{"compound": "bromine adatom on a free-standing trigonal-prismatic (2H) MoTe2 monolayer", "method": "r²SCAN+rVV10 + SOC", "remark": "such values missed their lab check", "(0/+) CTL above the VBM [eV]": -0.01, "donor ionization energy (0/+) [eV]": 1.05, "(+1/0) charge transition level relative to the vacuum level [eV]": -4.96, "acceptor ionization energy (-/0) [eV]": 0.39, "(-/0) CTL below the CBM [eV]": 0.64, "(0/-1) charge transition level relative to the vacuum level [eV]": -4.55}
{"compound": "zincblende InP", "space_group": "F-43m", "system": "Mg_In–Be_In center, lowest-energy configuration for each charge state", "method": "HSE", "remark": "the pair may not be bound", "(2-/0) CTL above the VBM [eV]": 0.29, "pressure coefficient of ε(0/-2) − EV [meV/GPa]": -52, "pressure coefficient of EC − ε(0/-2) [meV/GPa]": 141}
{"compound": "4H-SiC", "space_group": "P63mc", "system": "N on C's site next to O on C's site, on the hexagonal site of C and the quasi-cubic site of C, net spin 1 μB at charge 0 and 0 μB at charge -1, in a metastable form at charge 0", "method": "HISS", "remark": "one charge is never the lowest (negative U); it has rearranged away from the named sites; this method missed its lab check", "acceptor ionization energy (-/0) [eV]": 3.04, "(-/0) CTL below the CBM [eV]": 0.64}
{"compound": "ordered Mg0.25Zn0.75Se", "space_group": "P-43m", "system": "Sn_Se, atomically ordered alloy", "method": "HSE", "remark": "the host's gap may be too narrow", "acceptor ionization energy (-/0) [eV]": 1.91, "(-/0) CTL below the CBM [eV]": 0.73}
{"compound": "CH on Se's site in free-standing monolayer 1T-SnSe2", "method": "dielectric-dependent range-separated hybrid r²SCAN", "remark": "the defect holds the carrier little better than the perfect sheet does; such values missed their lab check", "(+/2+) CTL above the VBM [eV]": 0.17, "(+/2+) CTL below the CBM [eV]": 2.19, "(+2/+1) charge transition level relative to the vacuum level [eV]": -6.87}
{"compound": "ordered GeSe0.75S0.25", "space_group": "P-1", "system": "Ti_Ge, ordered alloy, Wyckoff 2i, site coordination 1 S + 2 Se, d_avg = 2.53 Å", "method": "HSE", "remark": "less sure for a partly filled d or f shell; this method missed its lab check", "(0/+) CTL above the VBM [eV]": 0.62, "donor ionization energy (0/+) [eV]": 0.85}
{"compound": "c-BN", "system": "Mn_i", "method": "G0W0 from r²SCAN + r²SCAN relaxation energies", "remark": "a lower state may be missing; less sure for a partly filled d or f shell; an unsure finite-size correction; the host's gap may be too narrow; not converged with the cell's size; not checked against measurements", "(+/2+) CTL above the VBM [eV]": 1.39}
{"compound": "cubic AlSb", "system": "Pt_Al", "method": "G0W0 from r²SCAN + r²SCAN+rVV10 relaxation energies", "remark": "spin-orbit coupling matters here, and is left out; less sure for a partly filled d or f shell; not converged with the cell's size; not checked against measurements", "(0/+) CTL above the VBM [eV]": 0.40, "(2-/-) CTL above the VBM [eV]": 1.40}
{"compound": "cubic SrTiO3", "space_group": "Pm-3m", "system": "Au on Sr's site", "method": "DD-RSH-CAM", "remark": "spin-orbit coupling matters here, and is left out; less sure for a partly filled d or f shell; this method missed its lab check", "(-/+) CTL above the VBM [eV]": 2.09, "(-/+) CTL below the CBM [eV]": 2.17}
{"compound": "B1 PbSe", "system": "B_Pb", "method": "DD-RSH-CAM + a hydrogenic model with r²SCAN's band mass", "remark": "spin-orbit coupling matters here, and is left out; this method missed its lab check", "(0/+) CTL above the VBM [eV]": 0.54, "donor ionization energy (0/+) [eV]": 0.00}
{"compound": "C-type La2O3", "system": "Sb_La, substitutional site 8a, coordination number 6 with O ligands, mean bond length at the site 2.45 Å", "method": "DD-RSH-CAM", "remark": "r2SCAN misplaces the host's 4f levels; the host's gap may be too wide", "(0/2+) CTL above the VBM [eV]": 3.67, "(0/2+) CTL below the CBM [eV]": 2.55, "(2-/0) CTL above the VBM [eV]": 4.94, "(2-/0) CTL below the CBM [eV]": 1.28}
{"compound": "tetragonal GeO2", "system": "Os_Ge, net magnetization 0 μB (q = +2), 1 μB (q = +1)", "method": "r²SCAN", "remark": "this method missed its lab check", "(+/2+) CTL above the VBM [eV]": 0.23, "(+/2+) CTL below the CBM [eV]": 2.28}
{"compound": "alpha-quartz SiO2", "space_group": "P3221", "system": "S on O's site next to Sn on Si's site, net spin 1 μB at charge +3 and 0 μB at charge +2, in a metastable form at charge +3", "method": "HSE", "remark": "it has rearranged away from the named sites; one charge is never the lowest (negative U); an unsure charge correction", "(2+/3+) CTL above the VBM [eV]": 0.16, "(2+/3+) CTL below the CBM [eV]": 7.66}
{"compound": "wurtzite GaN", "space_group": "P63mc", "system": "Li on Ga's site next to S on N's site, in its lowest form at each charge", "method": "DD-r²SCAN", "remark": "not checked against measurements", "(0/+) CTL above the VBM [eV]": 0.64, "pressure coefficient of ε(+1/0) − EV [meV/GPa]": -5, "pressure coefficient of EC − ε(+1/0) [meV/GPa]": 43}
{"compound": "CuAu-I ordered InGaAs2", "space_group": "P-4m2", "system": "Fe on Ga's site, net spin 5 μB at charge 0 and 4 μB at charge -1", "method": "DD-r²SCAN", "acceptor ionization energy (-/0) [eV]": 0.45, "(-/0) CTL below the CBM [eV]": 0.20}
{"compound": "zincblende AlAs", "space_group": "F-43m", "system": "V_Al–Te_As center, lowest-energy configuration for each charge state", "method": "DD-r²SCAN", "remark": "the spin is unsure; not checked against measurements", "acceptor ionization energy (-/0) [eV]": 0.86, "pressure coefficient of ε(0/-1) − EV [meV/GPa]": -16, "pressure coefficient of EC − ε(0/-1) [meV/GPa]": -2}
{"compound": "rhombohedral LaAlO3", "system": "Y_Al", "method": "HSE", "remark": "r2SCAN misplaces the host's 4f levels; the host's gap may be too narrow", "(0/+) CTL above the VBM [eV]": 0.32, "donor ionization energy (0/+) [eV]": 5.16}
{"compound": "substitutional Co on the Pd site in a freestanding pentagonal PdS2 monolayer", "method": "rev-vdW-DF2", "remark": "its spin or shape changed in this method; such values missed their lab check", "(0/+) CTL above the VBM [eV]": -0.36, "donor ionization energy (0/+) [eV]": 1.66, "(+1/0) charge transition level relative to the vacuum level [eV]": -6.14}
{"compound": "zincblende ZnSe", "system": "Sn_Zn, net magnetization 0 μB (q = +2), 1 μB (q = +1)", "method": "HSE", "(+/2+) CTL above the VBM [eV]": 1.22, "(+/2+) CTL below the CBM [eV]": 1.20}
{"compound": "rocksalt MgO", "system": "Mn_Mg, net magnetization 4 μB (q = +1), 5 μB (q = 0)", "method": "HSE", "(0/+) CTL above the VBM [eV]": 2.66, "donor ionization energy (0/+) [eV]": 3.88}
{"compound": "an adatom of In on free-standing monolayer 1T-PtS2", "method": "HSE", "remark": "such values missed their lab check", "(0/+) CTL above the VBM [eV]": 1.89, "donor ionization energy (0/+) [eV]": 0.80, "(+1/0) charge transition level relative to the vacuum level [eV]": -5.13}
{"compound": "sapphire (Al2O3)", "system": "Ni_i, net magnetization 1 μB (q = +1), 0 μB (q = 0)", "method": "HISS", "remark": "this method missed its lab check", "(0/+) CTL above the VBM [eV]": 7.13, "donor ionization energy (0/+) [eV]": 2.31}
{"compound": "Ge-I", "system": "V_Ge–S_Ge center, net magnetization 0 μB (q = 0), 1 μB (q = -1)", "method": "HISS", "remark": "the spin is unsure; this method missed its lab check", "acceptor ionization energy (-/0) [eV]": 0.41, "(-/0) CTL below the CBM [eV]": 0.66}
{"compound": "orthorhombic SrBi2Ta2O9", "space_group": "Cmc21", "system": "W_Sr", "method": "G0W0 from r²SCAN + r²SCAN relaxation energies", "remark": "spin-orbit coupling matters here, and is left out; less sure for a partly filled d or f shell; the host's gap is unsure; a doubtful quasiparticle; not converged with the cell's size; not checked against measurements", "(0/+) CTL above the VBM [eV]": 3.92}